Calculated properties

Formula & Symmetry & Case & Functional & Seebeck coefficient S at T = 600 K and doping concentration 1e+18 cm⁻³ [μV K⁻¹] & Seebeck coefficient S at T = 600 K and doping concentration 1e+19 cm⁻³ [μV K⁻¹] & Seebeck coefficient S at T = 600 K and doping concentration 1e+20 cm⁻³ [μV K⁻¹] & Seebeck coefficient S at T = 600 K and doping concentration 1e+21 cm⁻³ [μV K⁻¹] \\
\hline
monoclinic ordered GeTe$_{0.5}$S$_{0.5}$ & P2$_1$/m & holes & HSE06 + SOC & 600 & 408 & 245 & 95 \\